{"formula": "amorphous HfO₂ film surface with an areal OH density of 6.7/nm²", "case": "reaction C3H9OSi* + H2O → C3H10OSi + OH* at a full inhibitor layer of chlorotrimethylsilane (bound by SiMe3Cl + H* → SiC3H9* + HCl; 2.5 per nm²), 1.19 nm² supercell", "xc": "ωB97M-V//r2SCAN+rVV10", "remark": "r2SCAN+rVV10 missed its lab check on layers' densities and losses; one patch of a glass that a learned potential made", "activation energy from the adsorbed state [eV]": 1.17, "apparent activation energy relative to the separated reactants [eV]": 0.15, "ΔE, separated reactants → adsorbed products [eV]": -0.11, "overall energy change of reaction from isolated reactants to isolated products [eV]": 0.55, "by-product desorption energy [eV]": 0.66}
{"formula": "model native oxide of Cu: Cu₂O(100), bridging OH coverage 5.6 per nm²", "case": "reaction Hf(OiPr)4 → Hf(OiPr)3* + OiPr* (with further changes of bonds; Hf(OiPr)4 = tetraisopropoxohafnium), 1.43 nm² supercell", "xc": "rev-vdW-DF2//r2SCAN+rVV10", "remark": "r2SCAN+rVV10 missed its lab check on barriers; a lower path may exist; crowded by its periodic images; includes a rearrangement of the surface", "activation energy from the adsorbed state [eV]": 0.81}
{"formula": "fluorine-passivated Si(100)-2×1 surface with one fluorine atom on each dimer atom", "case": "etch step (*Si)2(*SiF)SiF + HF(g) → (*Si)(*SiF)SiF2 + *SiH (HF breaking the Si-Si back bond; doped with As; As in place of a subsurface Si, two bonds from the site), 1.18 nm² surface cell", "xc": "rev-vdW-DF2//r2SCAN+rVV10", "remark": "r2SCAN+rVV10 missed its lab check on barriers; a state is metallic, and so sensitive to the k-mesh; for very heavy doping, and the dopant's effect is uncertain by about 0.1 eV", "activation barrier relative to the adsorbed reactants [eV]": 1.54, "E_TS (relative to separated reactants) [eV]": 1.17, "activation energy of the reverse reaction [eV]": 1.78}
{"formula": "otherwise H-terminated Ge₀.₈₇₅Sn₀.₁₂₅(001)-(2×1), coherently strained to Ge (−1.9% strain)", "case": "reaction Cl* + H* → HCl(g) (recombinative desorption) at neighbouring atoms of two dimers in one row (Ge-Cl and Ge-H), 2.56 nm² surface cell", "xc": "RPBE//r2SCAN+rVV10", "remark": "r2SCAN+rVV10 missed its lab check on barriers; one random arrangement of the alloy; the saddle may be that of another motion", "activation energy [eV]": 1.57, "reverse barrier from the adsorbed products [eV]": -0.14, "energetic span of the reaction path, desorption included (largest rise from any state to a later one) [eV]": 1.72}
{"formula": "non-crystalline Si₃N₄ with 4.3 surface NH₂ and 4.3 surface NH per square nanometer", "case": "reaction CHO2* + H2 → HCOOH + H* at a full inhibitor layer of HCOOH (bound by HCOOH + NH2* → CHO2* + NH3; 4.3 per nm²), 1.16 nm² supercell", "xc": "optB88-vdW//r2SCAN+rVV10", "remark": "r2SCAN+rVV10 missed its lab check on layers' densities and losses; its edge-sharing tetrahedra may be unusually reactive; one patch of a glass that a learned potential made; the slab has a lower form", "activation energy from the adsorbed state [eV]": 2.04, "apparent activation energy relative to the separated reactants [eV]": 1.91, "ΔE, separated reactants → adsorbed products [eV]": 0.83, "overall energy change of reaction from isolated reactants to isolated products [eV]": 1.04, "by-product desorption energy [eV]": 0.21}
{"formula": "organosilicate glass (SiCOH) with CH3/Si = 1 (Si₂₂C₂₂O₃₃H₆₆ model)", "case": "reaction Si-CH3 + NH3 → Si-NH2 + CH4 of one molecule with one Si-CH3 bond, bond with the minimum transition-state energy among those sampled", "xc": "rev-vdW-DF2 on r2SCAN+rVV10 geometries", "remark": "barely checked against measurements; the glass is a bond-switching model; probably about 0.2 eV too low, to judge by coupled cluster on molecules; the molecule may have easier ways to react", "activation energy E_a from the lowest-energy pre-reaction state at the bond [eV]": 1.86}
{"formula": "Si0.5Ge0.5(100)-(2×1), with one H on each dimer atom", "case": "etch step (*Ge)(*GeH)(*Si)SiH + H2O(g) → (*GeH)(*Si)SiH(OH) + *GeH (H2O breaking the Si-Ge back bond), at the Si that starts bonded to H at 1.49, Si at 2.36, Ge at 2.40 and Ge at 2.45 Å, whose 2.40 Å bond breaks, 1.22 nm² cell", "xc": "RPBE//r2SCAN+rVV10", "remark": "r2SCAN+rVV10 missed its lab check on barriers; one random arrangement of the alloy", "activation barrier relative to the adsorbed reactants [eV]": 1.46, "E_TS (relative to separated reactants) [eV]": 1.54, "activation energy of the reverse reaction [eV]": 1.02, "overall E_a (max. rise from any state to a later state) [eV]": 1.54}
{"formula": "amorphous Al₂O₃ film surface with an areal OH density of 7.2/nm²", "case": "reaction Hf(MeCp)2Me(OMe) → Hf(MeCp)2(OMe)* + Me* (Hf(MeCp)2Me(OMe) = methoxo(methyl)bis(methylcyclopentadienyl)hafnium), 2.22 nm² supercell", "xc": "rev-vdW-DF2//r2SCAN+rVV10", "remark": "r2SCAN+rVV10 missed its lab check on barriers; includes a rearrangement of the surface; one patch of a glass that a learned potential made; the slab has a lower form", "activation energy from the adsorbed state [eV]": 1.15}
{"formula": "amorphous MoO3 with 4.1 OH per nm² (a model of molybdenum's native oxide)", "case": "reaction O-H* + MoO2Cl2 → O-MoO2Cl* + HCl, 1.46 nm² cell", "xc": "HSE06-D3(BJ)//r2SCAN+rVV10", "remark": "r2SCAN+rVV10 missed its lab check on barriers; from a constrained structure, not a true saddle; one patch of a glass that a learned potential made", "activation energy from the adsorbed state [eV]": 1.07, "apparent activation energy relative to the separated reactants [eV]": 0.26}
{"formula": "bare (0001) face of ruthenium", "case": "reaction HfCp(OMe)3 → Hf(C5H5)(OMe)2* + OMe* (HfCp(OMe)3 = (cyclopentadienyl)trimethoxohafnium), 1.01 nm² supercell", "xc": "rev-vdW-DF2//r2SCAN+rVV10", "remark": "r2SCAN+rVV10 missed its lab check on barriers", "activation energy from the adsorbed state [eV]": 0.52, "apparent activation energy relative to the separated reactants [eV]": -1.85}
{"formula": "hydrogenated amorphous silicon carbide (a-SiC:H, 42 at.% H, Si₄₀C₄₄H₆₀ cell)", "case": "reaction Si-C + H2O → Si-OH + H-C of one molecule with one Si-C bond, bond with the minimum transition-state energy among those sampled", "xc": "r2SCAN on r2SCAN+rVV10 geometries", "remark": "barely checked against measurements; the glass is a bond-switching model; probably about 0.2 eV too low, to judge by coupled cluster on molecules", "activation energy E_a from the lowest-energy pre-reaction state at the bond [eV]": 0.99}
{"formula": "silanol-terminated SiO₂(101) in the α-cristobalite structure, α_OH = 4.9 OH/nm² (single silanols only)", "case": "reaction Hf-O-H* + SiMe3(NMe2) → Hf-O-SiMe3* + HNMe2 (next cycle's ligand exchange; following O-H* + HfCl4 → O-HfCl3* + HCl and then O-HfCl3* + H2O → O-HfCl2(OH)* + HCl and then O-HfCl2(OH)* + H2O → O-HfCl(OH)2* + HCl and then O-HfCl(OH)2* + H2O → O-Hf(OH)3* + HCl; the grafted Hf is bonded to one O and one OH of the surface), 1.63 nm² surface cell", "xc": "RPBE//r2SCAN+rVV10", "remark": "r2SCAN+rVV10 missed its lab check on barriers; the barrier may be largely the molecule's release from another site", "activation barrier relative to the adsorbed state [eV]": 0.46, "TS energy vs. separated reactants [eV]": 0.69, "reverse barrier from the adsorbed products [eV]": 1.14, "energetic span of the reaction path, desorption included (largest rise from any state to a later one) [eV]": 0.69}
{"formula": "OH-covered a-InGaZnO₄ with 6.9 OH nm⁻²", "case": "reaction O-AlMe(OiPr)* + H2O → O-Al(OH)(OiPr)* + CH4 (co-reactant's ligand exchange; following O-H* + AlMe2(OiPr) → O-AlMe(OiPr)* + CH4; the grafted Al is bonded to two O of the surface), 1.16 nm² surface cell", "xc": "rev-vdW-DF2//r2SCAN+rVV10", "remark": "r2SCAN+rVV10 missed its lab check on barriers; one patch of a glass that a learned potential made", "activation barrier relative to the adsorbed state [eV]": 1.28, "TS energy vs. separated reactants [eV]": 0.47, "reverse barrier from the adsorbed products [eV]": 1.96}
{"formula": "a-Al₂SiO₅", "case": "reaction Si-O + NH3 → Si-NH2 + H-O of one molecule with one Si-O bond, local geometry of one site picked for a low-energy final state: 1.6 Å bond from the attacked Si (4 O ligands) to the leaving O (bound to 1 Si and 1 Al, 156° apart)", "xc": "PBE0-D3(BJ) on r2SCAN+rVV10 geometries", "remark": "barely checked against measurements; a learned potential made the glass; other bonds change too; probably about 0.2 eV too low, to judge by coupled cluster on molecules; the search is unsure in glasses with a metal; the highest of 3 saddles; includes the molecule's move from another atom, where it may react more easily; a higher saddle may lie on the way", "activation energy E_a from the lowest-energy pre-reaction state at the bond [eV]": 2.23}
{"formula": "4H-SiC(0001), with one OH on each top Si atom", "case": "etch step (*C)3Si(OH) + HF(g) + H2O(g) → (*C)3SiF + H2O(g) + H2O(g) (HF replacing OH, with H2O as the proton's relay), 0.98 nm² cell", "xc": "HSE06-D3(BJ)//r2SCAN+rVV10 with a CCSD(T) cluster correction", "remark": "r2SCAN+rVV10 missed its lab check on barriers; on the hexagonally stacked one of this polytype's two terraces", "activation barrier relative to the adsorbed reactants [eV]": 1.70, "E_TS (relative to separated reactants) [eV]": 0.83, "reverse barrier from the adsorbed products [eV]": 1.93}
{"formula": "bare (110) face of tungsten", "case": "reaction Mo(C6H6)2 → Mo(C6H6)* + C6H6* at a full inhibitor layer of butanethiol (bound by BuSH → C4H9* + S* + ½ H2; 2.7 per nm²), 1.48 nm² supercell", "xc": "optB88-vdW//r2SCAN+rVV10", "remark": "not checked against measurements; from a constrained structure, not a true saddle; the inhibitors move aside, over an unknown barrier", "activation energy from the adsorbed state [eV]": 2.13}
{"formula": "clean Ge(001)-(2×1) surface", "case": "reaction SiH3CH3(g) → SiH2CH3* + H* (dissociative adsorption; SiH2CH3 goes to the Ge atom and H to the B atom) at the two atoms of one dimer (bare Ge and bare B), 2.56 nm² surface cell", "xc": "r2SCAN+rVV10", "remark": "this method missed its lab check on barriers; a barrierless path may exist; a higher saddle may lie on the way; a lower path may exist; the saddle covers only a later part of the step; the saddle may be that of another motion", "energy barrier measured from the start of the path [eV]": 0.08, "TS energy vs. separated reactants [eV]": -0.58, "reverse reaction barrier [eV]": 1.18}
{"formula": "amorphous Si₂N₂O surface model with NH₂, OH and NH groups at respective areal densities of 1.7, 3.4 and 3.4 nm⁻²", "case": "reaction O-H* + MoCl5 → O-MoCl4* + HCl at a full inhibitor layer of (dimethylamino)trimethylsilane (bound by SiMe3(NMe2) + H* → SiC3H9* + C2H7N; 2.5 per nm²), less one molecule per cell,, 1.18 nm² supercell", "xc": "HSE06-D3(BJ)//r2SCAN+rVV10", "remark": "not checked against measurements; an unconfirmed saddle; its edge-sharing tetrahedra may be unusually reactive; its electronic state is in doubt; one patch of a glass that a learned potential made; the slab has a lower form", "activation energy from the adsorbed state [eV]": 0.40}
{"formula": "H-terminated GaN(0001) apart from the reaction site", "case": "reaction NH2* + H* → NH3(g) (recombinative desorption) at two neighbouring top atoms (Sc-NH2 and Ga-H), 0.75 ML H coverage, 1.05 nm² surface cell", "xc": "HSE06-D3(BJ)//r2SCAN+rVV10", "remark": "r2SCAN+rVV10 missed its lab check on barriers; the surface rearranged as it relaxed", "activation energy [eV]": 2.27, "reverse barrier from the adsorbed products [eV]": 0.67, "energetic span of the reaction path, desorption included (largest rise from any state to a later one) [eV]": 3.20}
{"formula": "amorphous TiO₂ film surface with an areal OH density of 4.1/nm²", "case": "reaction MoO2(acac)2 → MoO2(acac)* + acac* (MoO2(acac)2 = bis(acetylacetonato)dioxomolybdenum), 1.46 nm² supercell", "xc": "HSE06-D3(BJ)//r2SCAN+rVV10", "remark": "r2SCAN+rVV10 missed its lab check on barriers; a higher saddle may lie on the way; a lower, reacted state exists; an unconfirmed saddle; one patch of a glass that a learned potential made", "activation energy from the adsorbed state [eV]": 0.78}
{"formula": "otherwise clean Si(001)-2×1 in which one P atom sits in the nearest like top site that has no bond to the site", "case": "reaction SiH2Cl* → SiHCl* + H* (decomposition of an adsorbed fragment; the group's H moves to a surface Si atom that is three or more bonds from its site, and its Si atom bonds to a surface Si atom that is two bonds from its site) at the two atoms of one dimer (Si-SiH2Cl and Si-Cl), 2.36 nm² surface cell", "xc": "rev-vdW-DF2//r2SCAN+rVV10", "remark": "r2SCAN+rVV10 missed its lab check on barriers; a bare dimer is flat rather than buckled in some state; a lower path may exist; its electronic state is in doubt", "activation energy [eV]": 1.14, "reverse reaction barrier [eV]": 1.53}
{"formula": "otherwise clean GaN(112̄0) surface", "case": "reaction NH3(g) + CH3* → NH2* + CH4(g) (exchange with a surface group; the molecule's H atom bonds to the surface group's C atom, and the rest of the molecule stays on the surface) at a surface Ga atom, H on an adjacent N, 1.14 nm² surface cell", "xc": "RPBE//r2SCAN+rVV10", "remark": "not checked against measurements; the products lie above the transition state; the saddle covers only part of the step", "activation barrier relative to the adsorbed state [eV]": 1.75, "TS energy vs. separated reactants [eV]": 0.72, "energetic span of the reaction path, desorption included (largest rise from any state to a later one) [eV]": 1.75}
{"formula": "bare (111) face of copper", "case": "reaction HfCp(NMe2)3 → C11H22HfN3* + H* (by C-H scission; HfCp(NMe2)3 = (cyclopentadienyl)tris(dimethylamido)hafnium), 0.88 nm² supercell", "xc": "r2SCAN+rVV10", "remark": "this method missed its lab check on barriers; crowded by its periodic images", "activation energy from the adsorbed state [eV]": 0.72}
{"formula": "clean C54-TiSi₂(001) surface", "case": "reaction pyridine → C5H4N* + H* (by C-H scission), 1.57 nm² supercell", "xc": "r2SCAN+rVV10", "remark": "this method missed its lab check on barriers; other bonds change too; the slab has a lower form", "activation energy from the adsorbed state [eV]": 0.56, "apparent activation energy relative to the separated reactants [eV]": -0.97}